First-principles data

Rh3Ni3Ru2Al8 (P4/mmm); HSE06 hybrid DFT; calculated band gap 0.00 eV
magnesium aluminium oxide spinel; SCAN; calculated band gap 6.16 eV
C₄H₇N₃Te₂ (P2₁/c); HSE06+D3 (remark: doubtful: the cells may differ in a second way, such as a distortion that only some of them made, so their differences needn't come from the stated change); calculated band gap 1.39 eV
SrAlGeH (P3m1); GW (G₀W₀@LDA); calculated band gap 1.13 eV